Computed values

With transition-state theory on rev-vdW-DF2//r²SCAN+rVV10, we obtain for the etch step (*O)SiF3 + HF(g) + NH3(g) → *OH + NH3(g) + SiF4(g) (HF breaking the last Si-O back bond, with NH3 as the proton's relay; once the site has reacted with 2 HF) on hydroxylated α-cristobalite SiO2(101) surface with a single-silanol density of 4.9 OH/nm² (1.63 nm² surface cell) (remark: r2SCAN+rVV10 missed its lab check on barriers; a higher saddle may lie on the way; a lower path may exist; the products lie above the transition state) a log10 of the rate constant of crossing the barrier in s⁻¹ (from the adsorbed state, 25 °C) of -2.6, a log10 of the rate constant of crossing the barrier in s⁻¹ (from the adsorbed state, 250 °C) of 4.2 and a log10 of the rate constant of crossing the barrier in s⁻¹ (from the adsorbed state, 600 °C) of 7.8.